First-principles data

Sn3Ge2Si (Pmm2) by DFT-r2SCAN → density of states N(E) averaged over approximately EF ± 0.4 eV 0.082 states/eV per atom